Cl$_{2}$Ge$_{2}$MgP$_{2}$ (R-3m), temperature: 300 by r2SCAN+rVV10 => highest directional κ$_{L}$ at 300 K (r2SCAN+vdW) 24.9 W/m·K, isotopically pure average lattice thermal conductivity at 300 K (r2SCAN, BTE) 20.14 W/m·K, four-phonon scattering fraction for heat-carrying modes at 300 K from the Boltzmann transport equation with r2SCAN 10.0 %, phonon mean free path at 50% cumulative lattice thermal conductivity at 300 K (BTE, r2SCAN) 71.0 nm, lattice thermal conductivity κ$_{a}$ at 300 K from r2SCAN BTE calculations 24.86 W/m·K, κ$_{ph}$(300 K) parallel to b from the Peierls–Boltzmann equation at the r²SCAN level 24.86 W/m·K
CN$_{5}$Ti$_{6}$ (C2/m) by phonons alone in r2SCAN, at 300 K => electron λ$_{mfp}$ (300 K, r2SCAN) 5.3 nm
Be$_{2}$GaLiO$_{4}$ (I-42m) by HSE06 hybrid DFT => calculated VBM–CBM gap 6.16 eV
Be$_{3}$Te$_{4}$Zn (I2$_{1}$2$_{1}$2$_{1}$) by r2SCAN meta-GGA => shear modulus 37 GPa, Young's modulus 91 GPa
CaCo$_{2}$N$_{2}$Sr (Pmmm), temperature: 300 by Boltzmann equation in PET-OMat, on a structure that the potential relaxed and DFT didn't (remark: without scattering by spins) => κ$_{lat}$ along the b axis at 300 K from the phonon Boltzmann equation with a machine-learned potential 8.95 W/m·K, phonon thermal conductivity along the c axis at 300 K from the BTE with an ML potential 57.40 W/m·K
MgOSr$_{3}$ (Pm-3m) by r2SCAN+rVV10 => bulk modulus B 35 GPa
In$_{16}$O$_{17}$ (Amm2) by r2SCAN meta-GGA => density 6.01 g/cm3, energy relative to the most stable decomposition products 34 meV atom⁻¹, E$_{coh}$ 4.19 eV/atom
Rb3ReO5 (P-1), (1-10) surface by r2SCAN meta-GGA => surface energy γ 0.20 J m⁻²
Cu$_{2}$O$_{4}$Sr (Ibam) by r2SCAN+U => shear modulus 31 GPa, Young's modulus 77 GPa
AgScSe$_{2}$ (R3m), temperature: 300, bands: hse06, carriers: holes, doping: 19 by AMSET without the carriers' screening of phonons (r2SCAN's bands fitted to HSE06's, with spin-orbit coupling) => p-type carrier mobility at 300 K computed with AMSET 81 cm² V⁻¹ s⁻¹, second-best-axis μ$_{p}$ at 300 K computed with AMSET 103 cm² V⁻¹ s⁻¹, ratio of POP to total scattering rate for holes in the pristine crystal at T = 300 K 94 %, intrinsic hole–polar-phonon scattering rate at 300 K 53.2 per ps, μ$_{p}$ from AMSET at 300 K and 10¹⁹ holes/cm³ 53 cm² V⁻¹ s⁻¹, σ (p = 10¹⁹ cm⁻³, 300 K, AMSET) 85 S/cm
Sc$_{2}$Se$_{2}$Te (Immm) by HSE06+D3 => average volume per atom 25.2 Å^3/atom
Cd$_{3}$GeLi$_{2}$SSe$_{2}$Te$_{3}$(111) slab (P1) by r2SCAN+rVV10 (remark: may be polar) => surface energy γ 0.43 J m⁻²